Relaxed structures from a DFT study of RhCl(PF3)2 adsorbed on Rh(211) precovered with 7.9 NH per nm²

They can include metastable forms and reference structures, such as a clean host or a free molecule. Learned potentials proposed many of the starting structures, and made any amorphous part.

A slab (ClF6H14N14P2Rh121), relaxed in rev-vdW-DF2 with the first 60 atoms held:
158
Lattice="13.4753 0 0 -2.6951 13.2031 0 0 0 27.5" pbc="T T F"
Rh 6.738 0 6
Rh -0.27 1.32 6
Rh 6.199 2.641 6
Rh -0.808 3.961 6
Rh 5.66 5.281 6
Rh -1.347 6.601 6
Rh 5.121 7.922 6
Rh -1.887 9.242 6
Rh 4.582 10.562 6
Rh -2.426 11.883 6
Rh 2.156 0.44 6.778
Rh 8.624 1.76 6.778
Rh 1.617 3.081 6.778
Rh 8.085 4.401 6.778
Rh 1.078 5.721 6.778
Rh 7.546 7.042 6.778
Rh 0.539 8.362 6.778
Rh 7.007 9.682 6.778
Rh 0 11.002 6.778
Rh 6.468 12.323 6.778
Rh 11.05 0.88 7.556
Rh 4.043 2.2 7.556
Rh 10.511 3.521 7.556
Rh 3.504 4.841 7.556
Rh 9.972 6.161 7.556
Rh 2.965 7.482 7.556
Rh 9.433 8.802 7.556
Rh 2.426 10.122 7.556
Rh 8.894 11.443 7.556
Rh 1.887 12.763 7.556
Rh 0 0 8.334
Rh 6.468 1.32 8.334
Rh -0.539 2.641 8.334
Rh 5.929 3.961 8.334
Rh -1.078 5.281 8.334
Rh 5.39 6.601 8.334
Rh -1.617 7.922 8.334
Rh 4.851 9.242 8.334
Rh -2.156 10.562 8.334
Rh 4.312 11.883 8.334
Rh 8.894 0.44 9.112
Rh 1.887 1.76 9.112
Rh 8.355 3.081 9.112
Rh 1.347 4.401 9.112
Rh 7.816 5.721 9.112
Rh 0.808 7.042 9.112
Rh 7.277 8.362 9.112
Rh 0.27 9.682 9.112
Rh 6.738 11.002 9.112
Rh -0.269 12.323 9.112
Rh 4.312 0.88 9.89
Rh 10.78 2.2 9.89
Rh 3.773 3.521 9.89
Rh 10.241 4.841 9.89
Rh 3.234 6.161 9.89
Rh 9.702 7.482 9.89
Rh 2.695 8.802 9.89
Rh 9.163 10.122 9.89
Rh 2.156 11.443 9.89
Rh 8.624 12.763 9.89
Rh 6.18 2.636 10.633
Rh 5.671 5.282 10.646
Rh 12.123 6.591 10.638
Rh 4.577 10.562 10.631
Rh 6.723 0.005 10.668
Rh 13.186 1.318 10.665
Rh 12.646 3.954 10.689
Rh 5.106 7.928 10.665
Rh 11.581 9.241 10.663
Rh 11.033 11.887 10.68
Rh 8.596 1.761 11.432
Rh 1.594 3.079 11.437
Rh 8.054 4.393 11.407
Rh 1.067 5.71 11.409
Rh 7.548 7.045 11.378
Rh 0.522 8.358 11.392
Rh 6.989 9.664 11.445
Rh 0.002 11.008 11.39
Rh 6.447 12.333 11.416
Rh 2.126 0.418 11.466
Rh 11.013 0.878 12.172
Rh 4.021 2.194 12.153
Rh 10.484 3.513 12.154
Rh 3.526 4.852 12.179
Rh 9.949 6.163 12.176
Rh 2.976 7.471 12.195
Rh 9.436 8.81 12.173
Rh 2.397 10.111 12.191
Rh 8.898 11.438 12.18
Rh 1.887 12.762 12.17
Rh 5.913 3.916 13.044
Rh 5.364 6.591 13.027
Rh -1.592 7.882 13.005
Rh 4.839 9.283 13.035
Rh 4.334 11.887 13.017
Rh 13.425 0.019 13.09
Rh 6.439 1.31 13.079
Rh 12.38 5.298 13.128
Rh 11.255 10.545 13.063
Rh 12.871 2.607 13.186
Rh 8.392 3.121 13.717
Rh 7.818 5.705 13.724
Rh 0.865 7.138 13.684
Rh 0.25 9.662 13.748
Rh 6.751 11.015 13.706
Rh 8.795 0.434 13.779
Rh 1.919 1.735 13.762
Rh 1.452 4.456 13.829
Rh 7.232 8.34 13.892
Rh -0.318 12.3 13.905
N -0.33 4.079 14.474
Rh 3.258 6.263 14.544
Rh 9.763 7.506 14.533
Rh 2.239 11.452 14.511
N 12.654 1.145 14.63
N 5.717 2.547 14.581
Rh 10.198 4.911 14.593
Rh 2.68 8.813 14.582
Rh 9.14 10.126 14.586
N 3.995 10.423 14.586
Rh 4.356 0.91 14.72
Rh 3.812 3.522 14.676
N 11.509 6.511 14.654
N 6.435 6.701 14.656
N -1.139 10.667 14.688
Rh 8.553 12.81 14.743
Rh 10.686 2.175 14.782
H 6.305 2.688 15.412
H -0.684 4.054 15.443
H 4.567 10.524 15.447
N 7.729 11.183 15.421
N 9.704 0.62 15.51
H -0.222 1.26 15.458
N 2.856 1.975 15.499
N 9.306 3.425 15.462
N 2.501 4.76 15.49
H 12.112 6.658 15.475
N 8.434 8.532 15.496
N 0.915 12.469 15.478
H 6.115 6.58 15.634
H -1.452 10.546 15.661
H 7.223 10.98 16.302
H 9.287 0.488 16.441
H 8.858 3.381 16.386
H 7.99 8.473 16.426
H 0.583 12.299 16.436
H 2.484 1.918 16.457
H 2.154 4.697 16.456
Rh 4.186 7.75 16.46
F 0.774 7.282 16.651
P 2.039 8.28 16.847
F 1.219 9.642 17.153
Cl 5.571 9.572 17.304
F 5.753 5.065 17.518
P 4.674 6.206 17.855
F 3.519 5.212 18.321
F 2.084 7.961 18.441
F 5.208 6.546 19.304

A slab (ClF6H14N14P2Rh121), relaxed in rev-vdW-DF2 with the first 60 atoms held:
158
Lattice="13.4753 0 0 -2.6951 13.2031 0 0 0 27.5" pbc="T T F"
Rh 6.738 0 6
Rh -0.27 1.32 6
Rh 6.199 2.641 6
Rh -0.808 3.961 6
Rh 5.66 5.281 6
Rh -1.347 6.601 6
Rh 5.121 7.922 6
Rh -1.887 9.242 6
Rh 4.582 10.562 6
Rh -2.426 11.883 6
Rh 2.156 0.44 6.778
Rh 8.624 1.76 6.778
Rh 1.617 3.081 6.778
Rh 8.085 4.401 6.778
Rh 1.078 5.721 6.778
Rh 7.546 7.042 6.778
Rh 0.539 8.362 6.778
Rh 7.007 9.682 6.778
Rh 0 11.002 6.778
Rh 6.468 12.323 6.778
Rh 11.05 0.88 7.556
Rh 4.043 2.2 7.556
Rh 10.511 3.521 7.556
Rh 3.504 4.841 7.556
Rh 9.972 6.161 7.556
Rh 2.965 7.482 7.556
Rh 9.433 8.802 7.556
Rh 2.426 10.122 7.556
Rh 8.894 11.443 7.556
Rh 1.887 12.763 7.556
Rh 0 0 8.334
Rh 6.468 1.32 8.334
Rh -0.539 2.641 8.334
Rh 5.929 3.961 8.334
Rh -1.078 5.281 8.334
Rh 5.39 6.601 8.334
Rh -1.617 7.922 8.334
Rh 4.851 9.242 8.334
Rh -2.156 10.562 8.334
Rh 4.312 11.883 8.334
Rh 8.894 0.44 9.112
Rh 1.887 1.76 9.112
Rh 8.355 3.081 9.112
Rh 1.347 4.401 9.112
Rh 7.816 5.721 9.112
Rh 0.808 7.042 9.112
Rh 7.277 8.362 9.112
Rh 0.27 9.682 9.112
Rh 6.738 11.002 9.112
Rh -0.269 12.323 9.112
Rh 4.312 0.88 9.89
Rh 10.78 2.2 9.89
Rh 3.773 3.521 9.89
Rh 10.241 4.841 9.89
Rh 3.234 6.161 9.89
Rh 9.702 7.482 9.89
Rh 2.695 8.802 9.89
Rh 9.163 10.122 9.89
Rh 2.156 11.443 9.89
Rh 8.624 12.763 9.89
Rh 6.734 0.007 10.622
Rh 12.651 3.957 10.644
Rh 5.646 5.279 10.64
Rh 11.582 9.232 10.623
Rh 13.187 1.322 10.678
Rh 6.187 2.647 10.668
Rh 12.103 6.596 10.681
Rh 5.102 7.917 10.683
Rh 4.569 10.562 10.669
Rh 11.042 11.884 10.657
Rh 2.152 0.444 11.389
Rh 8.605 1.766 11.428
Rh 8.071 4.407 11.436
Rh 1.051 5.715 11.432
Rh 7.519 7.046 11.42
Rh 0.516 8.353 11.433
Rh 7.003 9.68 11.372
Rh -0.024 11 11.401
Rh 6.441 12.325 11.413
Rh 1.594 3.056 11.461
Rh 11.058 0.866 12.195
Rh 4.046 2.208 12.174
Rh 10.484 3.515 12.161
Rh 3.483 4.833 12.152
Rh 9.981 6.173 12.185
Rh 2.965 7.488 12.192
Rh 9.401 8.792 12.209
Rh 2.449 10.117 12.159
Rh 8.881 11.446 12.183
Rh 1.86 12.768 12.171
Rh 6.49 1.337 13.029
Rh -2.122 10.515 12.985
Rh 4.296 11.931 13.004
Rh 12.886 2.654 13.076
Rh 5.923 3.964 13.084
Rh 12.39 5.286 13.094
Rh 5.361 6.567 13.065
Rh -1.607 7.901 13.057
Rh 4.805 9.231 13.108
Rh 10.723 13.177 13.053
Rh 8.924 0.436 13.715
Rh 7.865 5.773 13.705
Rh 0.308 9.734 13.726
Rh 6.709 10.989 13.71
Rh 8.286 3.071 13.8
Rh 1.355 4.387 13.751
Rh 0.781 7.034 13.772
Rh 7.263 8.373 13.775
Rh -0.273 12.314 13.75
Rh 1.845 1.737 13.89
Rh 4.391 0.881 14.54
N 11.094 9.152 14.538
Rh 9.215 10.182 14.461
Rh 2.201 11.497 14.538
N 12.15 3.865 14.574
N 5.178 5.181 14.577
Rh 2.663 8.828 14.599
Rh 8.606 12.678 14.634
N 3.471 13.086 14.6
N 1.018 0.107 14.671
Rh 10.77 2.2 14.697
Rh 3.82 3.546 14.712
Rh 10.237 4.817 14.685
Rh 3.252 6.154 14.706
N 5.933 9.472 14.713
Rh 9.76 7.6 14.776
H 6.773 0.004 15.42
N 9.919 0.587 15.433
H -0.741 3.966 15.414
H 5.772 5.316 15.404
N 8.829 6.011 15.383
N 1.822 7.273 15.433
H -1.809 9.317 15.376
N 1.307 10.027 15.425
N 3.057 1.911 15.48
N 9.278 3.267 15.488
N 2.305 4.583 15.485
H -1.996 13.17 15.64
H 5.588 9.382 15.678
N 8.641 11.246 16.062
H 9.556 0.538 16.394
H 2.674 1.781 16.424
H 8.888 3.188 16.437
H 1.913 4.498 16.433
H 8.488 5.931 16.351
H 1.417 7.195 16.375
H 0.917 9.959 16.37
H 7.716 11.008 16.447
Cl 9.644 8.394 17.155
Rh 10.197 10.893 17.283
F 0.181 0.847 17.673
F -0.547 9.133 17.741
P 10.106 12.802 18.202
F 11.412 0.361 18.294
P -1.49 10.272 18.36
F -0.334 11.309 18.689
F 10.532 12.957 19.72
F -1.612 9.643 19.803

A slab (ClF6H14N14P2Rh121), relaxed in rev-vdW-DF2 with the first 60 atoms held:
158
Lattice="13.4753 0 0 -2.6951 13.2031 0 0 0 27.5" pbc="T T F"
Rh 6.738 0 6
Rh -0.27 1.32 6
Rh 6.199 2.641 6
Rh -0.808 3.961 6
Rh 5.66 5.281 6
Rh -1.347 6.601 6
Rh 5.121 7.922 6
Rh -1.887 9.242 6
Rh 4.582 10.562 6
Rh -2.426 11.883 6
Rh 2.156 0.44 6.778
Rh 8.624 1.76 6.778
Rh 1.617 3.081 6.778
Rh 8.085 4.401 6.778
Rh 1.078 5.721 6.778
Rh 7.546 7.042 6.778
Rh 0.539 8.362 6.778
Rh 7.007 9.682 6.778
Rh 0 11.002 6.778
Rh 6.468 12.323 6.778
Rh 11.05 0.88 7.556
Rh 4.043 2.2 7.556
Rh 10.511 3.521 7.556
Rh 3.504 4.841 7.556
Rh 9.972 6.161 7.556
Rh 2.965 7.482 7.556
Rh 9.433 8.802 7.556
Rh 2.426 10.122 7.556
Rh 8.894 11.443 7.556
Rh 1.887 12.763 7.556
Rh 0 0 8.334
Rh 6.468 1.32 8.334
Rh -0.539 2.641 8.334
Rh 5.929 3.961 8.334
Rh -1.078 5.281 8.334
Rh 5.39 6.601 8.334
Rh -1.617 7.922 8.334
Rh 4.851 9.242 8.334
Rh -2.156 10.562 8.334
Rh 4.312 11.883 8.334
Rh 8.894 0.44 9.112
Rh 1.887 1.76 9.112
Rh 8.355 3.081 9.112
Rh 1.347 4.401 9.112
Rh 7.816 5.721 9.112
Rh 0.808 7.042 9.112
Rh 7.277 8.362 9.112
Rh 0.27 9.682 9.112
Rh 6.738 11.002 9.112
Rh -0.269 12.323 9.112
Rh 4.312 0.88 9.89
Rh 10.78 2.2 9.89
Rh 3.773 3.521 9.89
Rh 10.241 4.841 9.89
Rh 3.234 6.161 9.89
Rh 9.702 7.482 9.89
Rh 2.695 8.802 9.89
Rh 9.163 10.122 9.89
Rh 2.156 11.443 9.89
Rh 8.624 12.763 9.89
Rh 6.18 2.636 10.649
Rh 5.671 5.279 10.637
Rh 12.113 6.586 10.646
Rh 4.573 10.566 10.628
Rh 6.724 0.005 10.662
Rh 13.192 1.324 10.66
Rh -0.807 3.959 10.675
Rh 5.099 7.925 10.669
Rh 11.579 9.236 10.662
Rh 11.038 11.889 10.675
Rh 8.608 1.757 11.418
Rh 1.595 3.082 11.441
Rh 8.065 4.398 11.422
Rh 1.072 5.72 11.411
Rh 7.538 7.037 11.411
Rh 0.518 8.356 11.391
Rh 6.981 9.671 11.426
Rh 0.004 11.004 11.387
Rh 6.447 12.329 11.405
Rh 2.133 0.415 11.464
Rh 11.022 0.878 12.162
Rh 4.025 2.197 12.18
Rh 10.483 3.512 12.169
Rh 3.529 4.851 12.172
Rh 9.948 6.152 12.159
Rh 2.973 7.482 12.191
Rh 9.427 8.799 12.173
Rh 2.403 10.109 12.188
Rh 8.899 11.441 12.165
Rh 1.896 12.771 12.171
Rh 5.414 6.613 13.006
Rh 11.851 7.883 13.033
Rh 11.257 10.533 13.035
Rh 4.329 11.869 13.007
Rh 13.438 0.016 13.069
Rh 6.414 1.28 13.115
Rh 5.869 3.975 13.099
Rh 12.351 5.289 13.14
Rh 4.82 9.249 13.129
Rh 12.895 2.609 13.169
Rh 0.878 7.129 13.687
Rh 0.255 9.645 13.735
Rh 6.764 11.023 13.695
Rh 8.818 0.396 13.762
Rh 1.919 1.731 13.754
Rh 8.375 3.091 13.79
Rh 7.743 5.738 13.776
Rh 7.232 8.334 13.792
Rh 1.421 4.485 13.855
Rh -0.349 12.265 13.934
N 6.567 2.722 14.463
N -0.35 4.066 14.482
Rh 3.292 6.202 14.485
Rh 2.222 11.444 14.511
Rh 4.282 0.83 14.606
N 12.693 1.142 14.624
Rh 3.721 3.536 14.596
N 11.629 6.577 14.604
Rh 9.17 10.129 14.561
N 3.991 10.473 14.586
Rh 10.748 2.123 14.735
Rh 10.212 4.897 14.71
Rh 9.747 7.476 14.682
Rh 2.647 8.788 14.702
N -1.161 10.622 14.672
Rh 8.617 12.783 14.712
H -1.252 6.701 15.434
Rh 5.173 7.755 15.386
N 8.346 8.597 15.412
H 4.554 10.602 15.447
N 7.766 11.184 15.396
N 9.762 0.578 15.482
H -0.188 1.261 15.454
N 2.934 1.968 15.476
H 6.289 2.684 15.452
N 9.407 3.308 15.478
H -0.696 4.021 15.454
N 2.488 4.785 15.533
N 8.738 5.951 15.475
N 0.887 12.437 15.514
H -1.486 10.469 15.636
H 7.891 8.569 16.337
H 7.264 10.986 16.28
H 9.363 0.451 16.421
H 2.557 1.89 16.43
H 8.951 3.235 16.396
H 8.367 5.921 16.433
H 2.145 4.771 16.504
H 0.553 12.306 16.477
F 5.781 4.735 16.637
P 1.796 8.627 16.652
P 5.479 6.284 16.889
F 0.262 8.995 16.932
Cl 5.678 9.475 17.06
F 1.753 7.24 17.433
F 6.755 6.497 17.844
F 2.384 9.499 17.836
F 4.427 6.063 18.057

A slab (ClF6H14N14P2Rh121), relaxed in rev-vdW-DF2 with the first 60 atoms held:
158
Lattice="13.4753 0 0 -2.6951 13.2031 0 0 0 27.5" pbc="T T F"
Rh 6.738 0 6
Rh -0.27 1.32 6
Rh 6.199 2.641 6
Rh -0.808 3.961 6
Rh 5.66 5.281 6
Rh -1.347 6.601 6
Rh 5.121 7.922 6
Rh -1.887 9.242 6
Rh 4.582 10.562 6
Rh -2.426 11.883 6
Rh 2.156 0.44 6.778
Rh 8.624 1.76 6.778
Rh 1.617 3.081 6.778
Rh 8.085 4.401 6.778
Rh 1.078 5.721 6.778
Rh 7.546 7.042 6.778
Rh 0.539 8.362 6.778
Rh 7.007 9.682 6.778
Rh 0 11.002 6.778
Rh 6.468 12.323 6.778
Rh 11.05 0.88 7.556
Rh 4.043 2.2 7.556
Rh 10.511 3.521 7.556
Rh 3.504 4.841 7.556
Rh 9.972 6.161 7.556
Rh 2.965 7.482 7.556
Rh 9.433 8.802 7.556
Rh 2.426 10.122 7.556
Rh 8.894 11.443 7.556
Rh 1.887 12.763 7.556
Rh 0 0 8.334
Rh 6.468 1.32 8.334
Rh -0.539 2.641 8.334
Rh 5.929 3.961 8.334
Rh -1.078 5.281 8.334
Rh 5.39 6.601 8.334
Rh -1.617 7.922 8.334
Rh 4.851 9.242 8.334
Rh -2.156 10.562 8.334
Rh 4.312 11.883 8.334
Rh 8.894 0.44 9.112
Rh 1.887 1.76 9.112
Rh 8.355 3.081 9.112
Rh 1.347 4.401 9.112
Rh 7.816 5.721 9.112
Rh 0.808 7.042 9.112
Rh 7.277 8.362 9.112
Rh 0.27 9.682 9.112
Rh 6.738 11.002 9.112
Rh -0.269 12.323 9.112
Rh 4.312 0.88 9.89
Rh 10.78 2.2 9.89
Rh 3.773 3.521 9.89
Rh 10.241 4.841 9.89
Rh 3.234 6.161 9.89
Rh 9.702 7.482 9.89
Rh 2.695 8.802 9.89
Rh 9.163 10.122 9.89
Rh 2.156 11.443 9.89
Rh 8.624 12.763 9.89
Rh 6.734 0.001 10.624
Rh 5.644 5.279 10.635
Rh 11.585 9.237 10.627
Rh 13.188 1.322 10.68
Rh 6.19 2.646 10.663
Rh 12.646 3.957 10.653
Rh 12.108 6.599 10.669
Rh 5.101 7.915 10.679
Rh 4.572 10.563 10.667
Rh 11.036 11.883 10.67
Rh 2.154 0.443 11.384
Rh 8.608 1.762 11.403
Rh 1.585 3.059 11.448
Rh 8.069 4.405 11.435
Rh 1.052 5.722 11.428
Rh 7.517 7.034 11.42
Rh 0.521 8.357 11.43
Rh 7.003 9.68 11.392
Rh -0.025 11.001 11.405
Rh 6.458 12.3 11.436
Rh 3.477 4.833 12.148
Rh 11.055 0.876 12.199
Rh 4.048 2.205 12.163
Rh 10.473 3.511 12.183
Rh 9.985 6.159 12.151
Rh 2.96 7.484 12.191
Rh 9.401 8.797 12.177
Rh 2.44 10.118 12.159
Rh 8.891 11.456 12.197
Rh 1.862 12.765 12.169
Rh 6.499 1.333 13.016
Rh -1.602 7.922 13.038
Rh -2.139 10.52 13.004
Rh 4.31 11.921 13.015
Rh 12.862 2.669 13.104
Rh 5.908 3.962 13.062
Rh 12.381 5.3 13.094
Rh 5.365 6.56 13.063
Rh 4.778 9.223 13.071
Rh 10.715 13.192 13.07
Rh 8.929 0.466 13.647
Rh 1.344 4.39 13.74
Rh 7.87 5.762 13.727
Rh 0.294 9.738 13.73
Rh 1.867 1.75 13.828
Rh 8.281 3.068 13.765
Rh 0.775 7.038 13.768
Rh 7.263 8.356 13.755
Rh -0.274 12.316 13.756
Rh 6.677 11.003 13.905
Rh 4.407 0.873 14.536
Rh 9.228 10.113 14.528
Rh 2.204 11.488 14.534
N 12.157 3.926 14.579
N 5.176 5.178 14.57
Rh 9.747 7.524 14.558
Rh 2.644 8.828 14.609
N 11.009 9.124 14.601
N 3.488 13.07 14.599
N 1.043 0.151 14.662
Rh 3.817 3.545 14.675
Rh 10.234 4.82 14.734
Rh 3.244 6.149 14.707
N 5.86 9.361 14.687
Rh 8.619 12.78 14.69
Rh 10.746 2.227 14.798
N 3.071 1.911 15.43
H -0.728 3.989 15.421
H 5.769 5.303 15.399
N 8.842 6.052 15.434
N 1.813 7.263 15.435
H -1.874 9.267 15.428
N 1.284 10.034 15.434
H 4.087 13.189 15.426
N 9.2 3.266 15.474
N 2.3 4.566 15.458
N 7.891 11.14 15.483
H 0.711 0.135 15.641
H 5.523 9.246 15.652
N 10.453 0.709 16.026
H 2.575 1.828 16.339
H 9.539 0.489 16.446
H 8.788 3.215 16.416
H 1.856 4.383 16.373
H 8.45 6.01 16.382
H 1.411 7.162 16.376
H 0.881 10.008 16.379
H 7.581 10.996 16.453
Rh 12.06 1.211 16.999
Cl 0.726 2.404 17.401
F -2.259 11.692 17.661
P 10.001 12.629 18.109
P 11.215 2.64 18.444
F 11.46 4.206 18.358
F 8.935 11.464 18.351
F 9.618 2.698 18.582
F 10.449 12.791 19.618
F 11.538 2.475 19.982

A slab (ClF6H14N14P2Rh121), relaxed in rev-vdW-DF2 with the first 60 atoms held:
158
Lattice="13.4753 0 0 -2.6951 13.2031 0 0 0 27.5" pbc="T T F"
Rh 6.738 0 6
Rh -0.27 1.32 6
Rh 6.199 2.641 6
Rh -0.808 3.961 6
Rh 5.66 5.281 6
Rh -1.347 6.601 6
Rh 5.121 7.922 6
Rh -1.887 9.242 6
Rh 4.582 10.562 6
Rh -2.426 11.883 6
Rh 2.156 0.44 6.778
Rh 8.624 1.76 6.778
Rh 1.617 3.081 6.778
Rh 8.085 4.401 6.778
Rh 1.078 5.721 6.778
Rh 7.546 7.042 6.778
Rh 0.539 8.362 6.778
Rh 7.007 9.682 6.778
Rh 0 11.002 6.778
Rh 6.468 12.323 6.778
Rh 11.05 0.88 7.556
Rh 4.043 2.2 7.556
Rh 10.511 3.521 7.556
Rh 3.504 4.841 7.556
Rh 9.972 6.161 7.556
Rh 2.965 7.482 7.556
Rh 9.433 8.802 7.556
Rh 2.426 10.122 7.556
Rh 8.894 11.443 7.556
Rh 1.887 12.763 7.556
Rh 0 0 8.334
Rh 6.468 1.32 8.334
Rh -0.539 2.641 8.334
Rh 5.929 3.961 8.334
Rh -1.078 5.281 8.334
Rh 5.39 6.601 8.334
Rh -1.617 7.922 8.334
Rh 4.851 9.242 8.334
Rh -2.156 10.562 8.334
Rh 4.312 11.883 8.334
Rh 8.894 0.44 9.112
Rh 1.887 1.76 9.112
Rh 8.355 3.081 9.112
Rh 1.347 4.401 9.112
Rh 7.816 5.721 9.112
Rh 0.808 7.042 9.112
Rh 7.277 8.362 9.112
Rh 0.27 9.682 9.112
Rh 6.738 11.002 9.112
Rh -0.269 12.323 9.112
Rh 4.312 0.88 9.89
Rh 10.78 2.2 9.89
Rh 3.773 3.521 9.89
Rh 10.241 4.841 9.89
Rh 3.234 6.161 9.89
Rh 9.702 7.482 9.89
Rh 2.695 8.802 9.89
Rh 9.163 10.122 9.89
Rh 2.156 11.443 9.89
Rh 8.624 12.763 9.89
Rh 6.739 0.003 10.626
Rh 5.645 5.279 10.634
Rh 11.588 9.235 10.625
Rh 13.187 1.32 10.692
Rh 6.188 2.645 10.667
Rh 12.646 3.953 10.667
Rh 12.11 6.596 10.674
Rh 5.099 7.917 10.678
Rh 4.571 10.564 10.668
Rh 11.036 11.886 10.675
Rh 2.158 0.445 11.38
Rh 8.608 1.769 11.409
Rh 8.069 4.404 11.435
Rh 1.052 5.719 11.428
Rh 7.516 7.04 11.413
Rh 0.522 8.354 11.428
Rh 7.002 9.685 11.388
Rh -0.022 10.998 11.396
Rh 6.456 12.301 11.443
Rh 1.579 3.052 11.456
Rh 3.477 4.831 12.147
Rh 11.057 0.88 12.188
Rh 4.051 2.205 12.168
Rh 10.477 3.511 12.178
Rh 9.987 6.159 12.154
Rh 2.957 7.482 12.19
Rh 9.402 8.8 12.174
Rh 2.442 10.118 12.161
Rh 8.893 11.459 12.188
Rh 1.87 12.769 12.168
Rh 6.502 1.344 13.023
Rh -1.601 7.911 13.035
Rh -2.134 10.512 12.999
Rh 4.302 11.923 13.014
Rh 5.92 3.968 13.065
Rh 12.365 5.275 13.105
Rh 5.364 6.564 13.06
Rh 4.775 9.222 13.073
Rh 10.711 13.179 13.092
Rh 12.843 2.646 13.171
Rh 8.921 0.464 13.674
Rh 1.337 4.383 13.736
Rh 7.859 5.785 13.713
Rh 7.26 8.367 13.747
Rh 0.294 9.727 13.728
Rh -0.242 12.303 13.711
Rh 8.319 3.086 13.772
Rh 0.769 7.028 13.767
Rh 1.866 1.744 13.85
Rh 6.68 10.992 13.892
Rh 4.407 0.875 14.545
Rh 9.229 10.146 14.523
Rh 2.199 11.483 14.539
N 12.125 3.919 14.629
N 5.177 5.178 14.567
Rh 9.746 7.556 14.554
Rh 2.64 8.822 14.611
N 11.006 9.149 14.598
N 3.474 13.064 14.604
N 1.092 0.111 14.659
Rh 3.821 3.545 14.665
Rh 3.245 6.151 14.699
N 5.857 9.361 14.69
Rh 8.623 12.811 14.732
Rh 10.206 4.882 14.773
Rh 10.736 2.302 15.046
N 9.767 0.62 15.415
N 3.077 1.92 15.448
H -0.727 4.056 15.44
N 2.303 4.567 15.438
H 5.766 5.305 15.398
N 8.794 6.113 15.425
N 1.808 7.255 15.433
H -1.886 9.295 15.432
N 1.278 10.026 15.435
H 4.078 13.183 15.425
N 9.123 3.382 15.51
N 7.885 11.165 15.48
H 5.524 9.245 15.656
H -1.774 13.163 15.681
H 9.35 0.422 16.332
H 1.849 4.356 16.347
H 2.599 1.883 16.37
H 8.648 3.38 16.423
H 8.409 6.087 16.377
H 1.41 7.149 16.374
H 0.872 9.995 16.379
H 7.563 11.023 16.447
Rh 12.698 1.012 16.497
F 11.158 11.167 17.28
Cl 0.79 2.66 17.473
P 11.221 2.18 17.607
P 10.35 12.481 17.728
F 11.148 3.762 17.801
F 9.683 1.807 17.942
F 9.066 11.716 18.287
F 11.652 1.926 19.131
F -2.41 12.665 19.127
